Computed values

BaTiO$_3$ (space group P4mm), tetragonal perovskite structure, in shear on (010) along [101], other stresses relaxed / r²SCAN (remark: in r2SCAN the structure is unstable, or nearly so, even before it's strained; the structure may change to another form before the highest stress) / length of the most stretched Ti–O bond at 1.92% shear strain 2.197 Å / length of the most stretched Ti–O bond at 2.4% shear strain 2.205 Å / length of the most stretched Ti–O bond at 3.5% shear strain 2.231 Å / length of the most stretched Ti–O bond at 7% shear strain 2.327 Å / length of the most stretched Ti–O bond at 10.5% shear strain 2.462 Å / length of the most stretched Ti–O bond at 14% shear strain 2.654 Å